Compound & Space group & Functional & Result \\
\hline
S3 Sb2 Sc2 Te3 & Cm & PBEsol & mean atomic volume 26.8 Å3/atom \\
HfTa3Si4 & Pmm2 & LAK & density of electronic states g(E) within roughly 0.2 eV on either side of the Fermi level 0.373 states/eV per atom \\